Computed values

1. wurtzite Si0.5Ge0.5, under uniaxial strain of -4.5% in the [11-20] direction: PW91 mean atomic volume 21.4 Å³ per atom